First-principles data

Crystal	Symmetry	Case	Theory	Remark	Result
aqueous cleavage of the Si-Cl bond of Si(OSiH3)2(OH)-Cl (a cluster model of SiO2 with leftover Cl) by F⁻	-	3 further explicit waters, etchant at 1 mol/L, associative path	LC-ωPBE-D3(BJ)/SMD//B3LYP-D4	this method missed its lab check	Gibbs energy barrier at 25 °C (largest rise from the reactants or any minimum reached first) 36.1 kJ/mol; log10 of the Eyring rate per bond in s⁻¹ (25 °C, 1 mol/L of etchant) 6.5
gas-phase adduct of ScBr3 with SiH3N(CH3)2 preceding ligand exchange to Sc(N(CH3)2)Br2 and SiH3Br	-	singlet	ωB97M-V//ωB97X-D3(BJ)	not checked against measurements	enthalpy at 298 K relative to the separated reactants -156.5 kJ/mol
hydroxylated α-quartz SiO2(0001) with 9.7 geminal silanols per nm²	-	etch step (*O)2Si(OH)2 + FNO(g) → (*O)2SiF(OH) + OH(NO)(g) (FNO replacing OH), 1.44 nm² cell	transition-state theory on r2SCAN+rVV10	this method missed its lab check on barriers; a lower path may exist	log10 of the rate of crossing the barrier in s⁻¹ (from the gas at 1 Torr, per free site, 25 °C) -4.5; log10 of the rate of crossing the barrier in s⁻¹ (from the gas at 1 Torr, per free site, 250 °C) -2.4; log10 of the rate of crossing the barrier in s⁻¹ (from the gas at 1 Torr, per free site, 600 °C) -1.1; log10 of the rate constant of crossing the barrier in s⁻¹ (from the adsorbed state, 25 °C) 0.9; log10 of the rate constant of crossing the barrier in s⁻¹ (from the adsorbed state, 250 °C) 5.0; log10 of the rate constant of crossing the barrier in s⁻¹ (from the adsorbed state, 600 °C) 7.2
gas-phase dissociation ZnCl(OiPr) → Zn(OiPr) + Cl	-	-	r2SCAN-D4//ωB97X-D3(BJ)	not checked against measurements	bond dissociation energy at 0 K 4.44 eV
gaseous GeMe(OMe)2	-	name: dimethoxo(methyl)germanium	ωB97M-V//ωB97X-D3(BJ)	not checked against measurements	vertical ionization energy 7.86 eV; adiabatic ionization energy 6.58 eV; vertical electron affinity 1.19 eV; adiabatic electron affinity 2.04 eV; anion vertical detachment energy 2.65 eV
zincblende Ge0.5Si0.5	No. 216	Pt at the Si position (Pt(Si)), in the growth that favours it most, with chemical potentials relative to the elements of -1.38 eV for Pt and 0 eV for Si	r2SCAN with HSE06 band edges	not checked against measurements	formation energy with Fermi level at valence band top (charge +2) 2.15 eV; formation energy with Fermi level at valence band top (charge +1) 1.81 eV; formation energy with Fermi level at valence band top (charge 0) 2.11 eV; formation energy with Fermi level at valence band top (charge -1) 2.93 eV; formation energy with Fermi level at valence band top (charge -2) 4.14 eV; formation energy with Fermi level in mid gap 2.11 eV
dissociative electron attachment to gas-phase SiF2ClBr yielding SiF2Cl⁻ + Br	-	-	B2GP-PLYP-D3(BJ)//ωB97X-D3(BJ)	not checked against measurements	thermochemical threshold energy at 0 K 1.53 eV
gas-phase dissociation GeMe3(OSiMe3)⁺ → GeMe2(OSiMe3) + CH3⁺	-	-	ωB97M-V//ωB97X-D3(BJ)	not checked against measurements	dissociation energy at 0 K 4.38 eV